{"compound": "a-HfO2 (6.7 OH/nm²)", "system": "reaction InCp → In* + C5H5* (InCp = (cyclopentadienyl)indium), 1.19 nm² cell", "method": "r2SCAN+rVV10", "remark": "not checked against measurements; one patch of a glass that a learned potential made", "final-state energy with products adsorbed, relative to reactants at infinite separation [eV]": -0.36}